First-principles data

Pd₆Cu₂Ag [P6̄m2, hexagonal] was studied in r2SCAN meta-GGA, where its Bader partial charge averaged over Pd sites equals -0.10 e, its Bader partial charge averaged over Cu sites equals 0.24 e and its Bader partial charge averaged over Ag sites equals 0.12 e.